First-principles data

We ran HSE on KLaO6Ti2 in P4/mmm and found that its theoretical smallest direct gap is 3.604 eV.

When GePbRh6 in P-6m2 is calculated with GGA-PBEsol, the density of electronic states g(E) within roughly 0.2 eV on either side of the Fermi level is 0.853 states/eV per atom.